Computed values

According to r²SCAN, an AlB2-type ZrB2(10-10) slab (terminated by a half-occupied layer of Zr, with B beneath) has a work function Φ of 3.1 eV. As measured, ZrB2 (P6/mmm) has a work function of 3.74 eV (298 K).